First-principles data

crystal	symmetry	method	result
Mg$_{3}$Pd$_{2}$Ga$_{7}$ intermetallic	No. 166	r2SCAN	unscreened plasma frequency 5.82 eV; RMS Fermi velocity 8.09 ×10⁵ m/s; interconnect figure of merit ρλ 12.6 ×10⁻¹⁶ Ω m²; plasma frequency along the direction where it is lowest 4.45 eV; maximum Drude plasma frequency 6.39 eV; electrical resistivity times electron mean free path (ρ·λ) for transport along the best axis 10.8 ×10⁻¹⁶ Ω m²
Ag$_{2}$SrSiS$_{4}$	No. 23	r2SCAN	effective mass of electrons 0.30 m₀